1. Cs2Cd3Te4 [P42/mcm]: hybrid DFT (HSE06) computed direct band gap 2.08 eV; vs observed: Cs2Cd3Te4 (Ibam): band gap 2.45 eV (direct)
2. CsPdF3 [R-3m]: hybrid DFT (HSE06) computed direct band gap 3.88 eV, ρ 5.34 g/cm³, ΔE vs. competing phases 42 meV per atom
3. TbZrF7 [P21/m]: DFT (PBE) (remark: 4f levels left out) computed direct band gap 6.08 eV
4. Hg2AsBr [Pmma]: HSE06+D3 computed direct band gap 1.27 eV, ρ 7.71 g/cm³
5. Sr2Cu3O5 [Cmmm]: DFT (r2SCAN) computed direct band gap 0.99 eV
6. Pb2LuSbO6 [Fm-3m]: hybrid DFT (HSE06) computed direct band gap 3.71 eV
7. SiH4 [P21/c]: r2SCAN+D4 computed direct band gap 6.70 eV
8. Tl2CaO4 [Cmcm]: hybrid DFT (HSE06) computed direct band gap 1.32 eV
9. MnV3O5 [P-1]: r2SCAN+U computed direct band gap 0.90 eV
10. RbTbS2 [I4/mcm]: hybrid DFT (HSE06) (remark: 4f levels left out) computed direct band gap 3.42 eV
11. Cs2KZn3As3 [P63/mcm]: hybrid DFT (HSE06) computed direct band gap 1.12 eV
12. Li6AcSb3 [R-3m]: hybrid DFT (HSE06) computed direct band gap 1.26 eV
13. CsAuCl2 [R-3m]: DFT (PBE) computed direct band gap 3.44 eV
14. Ag2SnF6 [P-31m]: hybrid DFT (HSE06) computed direct band gap 3.43 eV
15. NaTiVO4 [P21/m]: DFT (r2SCAN) computed direct band gap 0.78 eV
16. La2NiO4 [Cmce]: r2SCAN+U computed direct band gap 3.05 eV